the (0 1 0) PdNi₃ surface (space group C2/m, #12) (5.2 Å thick) was studied in r2SCAN meta-GGA, where its net magnetization equals 0.71 Bohr magnetons per atom.